First-principles data

With ωB97M-V//ωB97X-D3(BJ), we obtain for the gas-phase reaction Al(CH3CH(CH3)O)(CH3)2 + Si(OH)3(Si(OH)3) → Al(CH3CH(CH3)O)(Si(OH)3)(CH3) + Si(OH)3(CH3) (second reactant: a molecular model of an oxygen vacancy, which is an Si-Si bond; surface modeled: silica) (remark: another of the model's groups binds in the highest saddle, which may lie too low) an Eckart-barrier tunneling enhancement factor at the highest saddle point at 100 °C of 1, an Eckart-barrier tunneling enhancement factor at the highest saddle point at 200 °C of 1, an Eckart-barrier tunneling enhancement factor at the highest saddle point at 300 °C of 1 and an Eckart-barrier tunneling enhancement factor at the highest saddle point at 400 °C of 1.

Calculations on the band of the O-H stretch of weakly hydrogen-bonded OH bonded to Ga (one mode per cell) at the reacting site before the step O-H* + SiMe3(NMe2) → O-SiMe3* + HNMe2 on amorphous InGaZnO4 surface with 6.9 OH groups per nm² (1.2 nm² cell) with rev-vdW-DF2 (remark: one small patch, and a learned potential made the glass) yield a ⟨d⟩ of the stretching bonds of 0.974 Å.

With HSE06 + transition-state theory with r2SCAN prefactors, we obtain for Cl on O's site in amorphous In-Ga oxide (In:Ga = 1:1) (mean over sites) (remark: a learned potential made the glass; not checked against measurements; a lower hop is often missed; one hop doesn't show how mobile it is) a log₁₀ of the minimum-barrier Cl site-to-site hop rate (per s), charge +1, at 100 °C of -13.7, a log₁₀ of the minimum-barrier Cl site-to-site hop rate (per s), charge +1, at 250 °C of -6.1 and a log₁₀ of the minimum-barrier Cl site-to-site hop rate (per s), charge +1, at 400 °C of -1.9.

Calculations on an H atom (neighbours Zn at 1.69 Å (which has 3 O), Zn at 1.76 Å (4 O); nearest O at 2.41 and 2.55 Å) at an O vacancy with one H 2.7 Å away (charge 0; as H on metal; the missing O was bonded to 1 In and 2 Zn; the metals nearest to the vacant site are In at 1.7 Å, Zn at 2.2 Å, Zn at 2.5 Å, Zn at 2.6 Å and Zn at 3.1 Å) in a-In-Zn-O (cation ratio In:Zn = 1:5) with r2SCAN meta-GGA (remark: a learned potential made the glass; this form is never the stable one in HSE06) yield a s-projected atomic spin population (PAW sphere) of 0.020 electrons.

Calculations on a surface In atom (bonded to 5 O; 1.5 Å below the adsorbate-free surface's top heavy atom) beside reacted Hf(NEtMe)4 (turned into C12H33HfN4 (with H from the slab, on O)) on hydroxylated bixbyite In2O3(111) surface with 3.4 bridging OH groups per nm² (coverage 0.56 per nm²) with r2SCAN on r2SCAN+rVV10 geometries (remark: other products may be lower; less sure, as electrons probably drifted into a level that the hole pulls down) yield a Q_Bader of In (final state, incl. core-hole charge) of 2.25 e.

Calculations on layered hexagonal ZnO with Al donors on 12.5% of the cation sublattice and compensating metal-site vacancies on 6.25% of it, flat layers imposed (stress-free, one quasi-random Zn39Al6O48 cell) with HSE06 on r2SCAN+rVV10 geometries (remark: this method missed its lab check) yield a calculated band gap (counting any defect levels) of 2.9 eV.

Calculations on the recoil ejection of O from the surface of fluorinated wurtzite ZnO(0001), with 5.6 bridging F per nm² (kick along the outward normal to the O atom, which has 4 O-Zn bonds to the surface and lies 1.69 Å below the highest atom, 1.08 nm² cell at 0 K, one trajectory after a recoil of 8.959 eV) with r2SCAN molecular dynamics yield a rise in potential energy 5.26 fs into the simulation of 0.72 eV, a rise in potential energy 10.82 fs into the simulation of 1.89 eV, a rise in potential energy 15.9 fs into the simulation of 3.14 eV, a rise in potential energy 23.02 fs into the simulation of 4.81 eV, a rise in potential energy 32.09 fs into the simulation of 6.25 eV and a rise in potential energy 43.14 fs into the simulation of 6.75 eV.

Calculations on the surface dissociation step HfH(NH2)Cl2* + * → HfH(NH2)Cl* + Cl* on Hf/N-terminated HfN(100) with rev-vdW-DF2 (remark: this method missed its lab check) yield an ETS − EIS, with the adsorbed reactant as initial state of 0.93 eV.

With RPBE//rev-vdW-DF2, we obtain for the Ru(acac)2(CO)2* → Ru(acac)(CO)2* + acac* step on Ru(10-15) with 10.6 B per 100 Å² preadsorbed (1.69 nm² cell, acac: acetylacetonate) (remark: the barrier may be too high, as the path starts above the reactants' lowest state; the surface itself rearranges; the search may have missed a lower arrangement of the layer; DFT didn't follow the whole path) an ETS − E(gas-phase reactant) of 0.90 eV.

Calculations on a bilayer of GaSe-type Ga2SSe (S-Ga-Ga-Se from the bottom) midway between AbbA BccB and AbbA CaaC stacking (sites lettered from the bottom, anions in capitals) with rev-vdW-DF2 in Quantum ESPRESSO on VASP's geometries (remark: not checked against measurements; sensitive to the choice of valence shells) yield a relative energy with respect to AbbA BccB stacking of 14.36 meV per unit cell.

With r2SCAN meta-GGA, we obtain for polar o-HfO2 co-doped with cation-site La (3.12%) and anion-site H (1.56%) (stress-free, one quasi-random Hf31LaO63H cell) (remark: not checked against measurements) an a of 5.259 Å, a lattice parameter b of 5.047 Å and a lattice constant c of 5.078 Å.

Calculations on a ferroelectric Pca2_1 Hf0.5Zr0.5O2(001) film sandwiched between Cr(110) electrodes under short-circuit conditions (8 cation planes thick, ordered alloy, bcc Cr strained to fit the film, abrupt single-domain model, polarization counted from cubic fluorite) with RPBE on r2SCAN+rVV10 geometries (remark: the same calculation in r2SCAN+rVV10 missed its lab check; the electrode is strained by up to 5.4%; includes any change in the interface's bonding) yield a change in electron Schottky barrier height on polarization reversal (P away from minus toward the electrode) of -0.30 eV.